DFT results

Experiment gives HgTe (F-43m) a density of 8.17 g/cm³ and a cohesive energy of 71.7 kcal/mol. r2SCAN+rVV10 predicts that HgTe in P3221 has a volumetric mass density of 8.84 g/cc, an energy above the convex hull of competing phases of 9 meV per atom and an atomisation energy per atom of 1.78 eV atom⁻¹.

r2SCAN+rVV10 predicts that P42/mnm MgF2(110) on Pm-3m KMgF3(100) has an ideal work of separation of 0.799 J/m², a minimum interfacial distance of 1.91 Å and an interfacial dipole shift of 1.61 eV.

r2SCAN predicts that amorphous hafnium oxide covered by titanium (remark: a learned potential made the glass; this method failed a lab check: effective work function on HfO₂) has an effective work function (EWF) of 3.54 eV.

r2SCAN+rVV10 with HSE06 band edges predicts that a cubic barium fluoride (111)/orthorhombic magnesium heptaboride (001) junction, fit 2 has a barrier height for holes going from the film to the substrate of -5.31 eV and a barrier height for electrons going from the substrate to the film of 1.37 eV.

r2SCAN+rVV10 gives B1 potassium iodide (100) on orthorhombic ScAlN2 (010) [wurtzite (10-10)] an ideal work of separation of 0.878 J/m², a minimum interfacial distance of 2.79 Å and an interfacial dipole shift of -0.366 eV.

HSE06+SOC predicts that the junction between cadmium selenide and Cd0.625Mg0.375Se0.6875Te0.3125, (001) orientation, at the in-plane lattice constant of Zn0.125Cd0.875Se has a barrier height for electrons going from the first layer to the second layer of 0.528 eV, a barrier height for holes going from the first layer to the second layer of -0.220 eV, a calculated band gap of the first layer of 1.37 eV and a calculated band gap of the second layer of 1.68 eV.

r2SCAN+rVV10 predicts that Pnnm Ti2Se(110) on Fm-3m LiBr(110) (remark: this method failed a lab check: work of separation) has an ideal work of separation of 0.775 J/m².

r2SCAN+rVV10 gives P63mc AlN(11-20) on P-3m1 Pr2O3(01-11) an ideal work of separation of 2.42 J/m², a minimum interfacial distance of 1.84 Å and an interfacial dipole shift of 1.81 eV.